{"formula": "low-density amorphous InGaZnO4 (5.24 g/cm³)", "case": "Ga atom (bonded to 4 O; 3.65 Å from the defect) at interstitial H (charge +1; as a hydroxyl; nearest metals Zn at 2.4 Å, In at 2.6 Å, Zn at 2.6 Å, Zn at 2.8 Å and In at 2.9 Å)", "xc": "HSE06 on r2SCAN geometries", "remark": "such values missed their lab check; a learned potential made the glass", "⁷¹Ga quadrupolar coupling constant C_Q [MHz]": 16.6}